First-principles data

Si2O (space group R-3m) by r²SCAN => magnetization M 0.00 μB/atom